a parallel bilayer of SnS2 on GaS midway between AbbA BcA and AbbA CaB stacking, sites lettered from the bottom, anions in capitals, strained to a common lattice
functional: optB86b-vdW
remark: not checked against measurements
electrostatic potential of the top vacuum region relative to the bottom one: -34.7 mV

bilayer of GaSe-type Ga2SSe (Se-Ga-Ga-S from the bottom) on H-MoTe2 in AbA CaaC stacking, stacking listed bottom to top, anions in uppercase, layers strained to a common in-plane lattice constant
functional: rev-vdW-DF2
remark: not checked against measurements
electrostatic potential of the top vacuum region relative to the bottom one: -172.2 mV
interlayer shear mode of rigid layers: 13.2 cm^-1
rigid-layer breathing mode frequency: 24.9 cm^-1

0°-aligned heterobilayer with a WSe2 bottom layer, a MoSe2 top layer and the stacking sequence AbA CaC, stacking listed bottom to top, anions in uppercase, layers strained to a common in-plane lattice constant
functional: rev-vdW-DF2
remark: not checked against measurements
electrostatic potential of the top vacuum region relative to the bottom one: 12.9 mV
interlayer shear mode of rigid layers: 16.2 cm^-1
rigid-layer breathing mode frequency: 27.5 cm^-1

untwisted (0°) bilayer of PtSe2 atop ZrS2 with the stacking sequence AbC AbC, stacking listed bottom to top, anions in uppercase, layers strained to a common in-plane lattice constant
functional: HSE06-D3(BJ) on r2SCAN+rVV10 geometries
remark: not checked against measurements
electrostatic potential of the top vacuum region relative to the bottom one: -38.1 mV

a bilayer of H-MoSTe (Te-Mo-S from the bottom) on WSe2 in AbA AbA stacking, sites lettered from the bottom, anions in capitals, strained to a common lattice
functional: rev-vdW-DF2
remark: not checked against measurements
electrostatic potential of the top vacuum region relative to the bottom one: -1387.2 mV

a parallel bilayer of H-MoTe2 in AbA BcB stacking, at +1% biaxial strain, sites lettered from the bottom, anions in capitals
functional: HSE06-D3(BJ) on r2SCAN+rVV10 geometries
remark: not checked against measurements
electrostatic potential of the top vacuum region relative to the bottom one: -56.5 mV

bilayer of MoSSe (S-Mo-Se from the bottom) midway between AbA BcB and AbA CaC stacking, stacking listed bottom to top, anions in uppercase
functional: optB86b-vdW
remark: not checked against measurements
electrostatic potential of the top vacuum region relative to the bottom one: 1397.9 mV

parallel-stacked CdBr2 (top)/InSe (bottom) bilayer in the AbbA BcA configuration, stacking listed bottom to top, anions in uppercase, layers strained to a common in-plane lattice constant
functional: rev-vdW-DF2
remark: not checked against measurements
electrostatic potential of the top vacuum region relative to the bottom one: 58.9 mV
interlayer shear mode of rigid layers: 12.6 cm^-1
rigid-layer breathing mode frequency: 24.6 cm^-1

parallel-stacked bilayer WSe2 in AbA BcB registry, compressive normal stress of 0.5 GPa across the layers, letters run bottom to top, capital letters denote anions
functional: rev-vdW-DF2
remark: not checked against measurements
electrostatic potential of the top vacuum region relative to the bottom one: -60.5 mV
interlayer shear mode of rigid layers: 16.3 cm^-1
rigid-layer breathing mode frequency: 28.0 cm^-1
VB splitting at K (top two bands): 70 meV
V_top − V_bottom (mean electrostatic potential at each layer's atoms): -58.2 mV

5-layer stack of WS2 in AbA BcB CbC BcB CbC stacking, stacking listed bottom to top, anions in uppercase
functional: HSE06-D3(BJ) on r2SCAN+rVV10 geometries
remark: not checked against measurements
electrostatic potential of the top vacuum region relative to the bottom one: -48.8 mV
out-of-plane 2D polarization (positive upward): -0.432 pC/m

stack of α-In2Se3-type In2S3 (fourfold side down), α-In2Se3-type In2S3 (fourfold side up) and α-In2Se3-type In2S3 (fourfold side up) (bottom to top) in AbBcA BaCcB CbAaC stacking, stacking listed bottom to top, anions in uppercase
functional: DFT-LDA
remark: not checked against measurements; rough, as the gap is nearly or fully closed
electrostatic potential of the top vacuum region relative to the bottom one: 1118.4 mV
out-of-plane 2D polarization (positive upward): 9.903 pC/m

a bilayer of H-WSTe (Te-W-S from the bottom) on WSe2 in AbA CbC stacking, sites lettered from the bottom, anions in capitals, strained to a common lattice
functional: HSE06-D3(BJ) on r2SCAN+rVV10 geometries
remark: not checked against measurements
electrostatic potential of the top vacuum region relative to the bottom one: -1428.1 mV

bilayer of α-In2Se3 (fourfold side down) in AbBcA BcCaB stacking, stacking listed bottom to top, anions in uppercase
functional: optB86b-vdW
remark: not checked against measurements; rough, as the gap is nearly or fully closed; a layer's own planes slip at some shifts, so it may keep its form only by symmetry
electrostatic potential of the top vacuum region relative to the bottom one: -1932.5 mV
interlayer shear mode of rigid layers: 13.9 cm^-1
rigid-layer breathing mode frequency: 20.7 cm^-1

antiparallel bilayer of PtSe2 on GaSe midway between AbbA BaC and AbbA CbA stacking, stacking listed bottom to top, anions in uppercase, layers strained to a common in-plane lattice constant
functional: rev-vdW-DF2
remark: not checked against measurements
electrostatic potential of the top vacuum region relative to the bottom one: -156.9 mV

bilayer of WSSe (S-W-Se from the bottom) on MoSSe (S-Mo-Se from the bottom) midway between AbA BaB and AbA CbC stacking, stacking listed bottom to top, anions in uppercase, layers strained to a common in-plane lattice constant
functional: rev-vdW-DF2
remark: not checked against measurements
electrostatic potential of the top vacuum region relative to the bottom one: 1410.6 mV

parallel-stacked bilayer MoS2 in AbA BcB registry, strain: +2% biaxial, stacking order: bottom → top, anions: uppercase
functional: optB86b-vdW
remark: not checked against measurements
electrostatic potential of the top vacuum region relative to the bottom one: -66.0 mV
interlayer shear mode of rigid layers: 22.6 cm^-1
rigid-layer breathing mode frequency: 37.0 cm^-1
VB splitting at K (top two bands): 71 meV
V_top − V_bottom (mean electrostatic potential at each layer's atoms): -64.5 mV

a parallel bilayer of SnSe2 on HfSe2 in AbC AbC stacking, sites lettered from the bottom, anions in capitals, strained to a common lattice
functional: rev-vdW-DF2
remark: not checked against measurements
electrostatic potential of the top vacuum region relative to the bottom one: -69.9 mV
interlayer shear mode of rigid layers: 15.0 cm^-1
rigid-layer breathing mode frequency: 27.9 cm^-1

antiparallel HfSe2/GaSe heterobilayer with AbbA CbA stacking (HfSe2 on top), stacking listed bottom to top, anions in uppercase, layers strained to a common in-plane lattice constant
functional: rev-vdW-DF2
remark: not checked against measurements
electrostatic potential of the top vacuum region relative to the bottom one: -44.8 mV
interlayer shear mode of rigid layers: 14.9 cm^-1
rigid-layer breathing mode frequency: 26.3 cm^-1

AbC AcB-stacked antiparallel bilayer HfS2, compressive normal stress of 1 GPa across the layers, letters run bottom to top, capital letters denote anions
functional: optB86b-vdW
remark: not checked against measurements
electrostatic potential of the top vacuum region relative to the bottom one: 49.9 mV
interlayer shear mode of rigid layers: 16.2 cm^-1
rigid-layer breathing mode frequency: 38.3 cm^-1
V_top − V_bottom (mean electrostatic potential at each layer's atoms): 39.3 mV

an antiparallel bilayer of SnSe2 in AbC AcB stacking, under a vertical pressure of 8 GPa, sites lettered from the bottom, anions in capitals
functional: HSE06-D3(BJ) on r2SCAN+rVV10 geometries
remark: not checked against measurements
electrostatic potential of the top vacuum region relative to the bottom one: 85.3 mV

a parallel bilayer of HfS2 on H-MoTe2 in AbA AbC stacking, sites lettered from the bottom, anions in capitals, strained to a common lattice
functional: rev-vdW-DF2
remark: not checked against measurements; rough, as the gap is nearly or fully closed
electrostatic potential of the top vacuum region relative to the bottom one: -342.4 mV

5-layer stack of BN in Ab Ba Ac Ca Ac stacking, stacking listed bottom to top, anions in uppercase
functional: HSE06-D3(BJ) on r2SCAN+rVV10 geometries
remark: not checked against measurements
electrostatic potential of the top vacuum region relative to the bottom one: 118.7 mV
out-of-plane 2D polarization (positive upward): 1.051 pC/m

antiparallel bilayer of SnSe2 on ZrSe2 in AbC CbA stacking, stacking listed bottom to top, anions in uppercase, layers strained to a common in-plane lattice constant
functional: optB86b-vdW
remark: not checked against measurements
electrostatic potential of the top vacuum region relative to the bottom one: 76.7 mV

parallel bilayer of CdI2-type CaCl2 on InSe midway between AbbA BcA and AbbA CaB stacking, stacking listed bottom to top, anions in uppercase, layers strained to a common in-plane lattice constant
functional: HSE06-D3(BJ) on r2SCAN+rVV10 geometries
remark: not checked against measurements
electrostatic potential of the top vacuum region relative to the bottom one: 68.3 mV